Computed values

Calculations on AgHg2InSe2S2 in Fmm2 with r2SCAN yield a maximum zone-centre vibrational frequency of the computational cell of 290.0 cm⁻¹ and a ΔE_mix vs. I-42m AgHg2InS4 and I-42m AgHg2InSe4 of 3.838 meV atom⁻¹.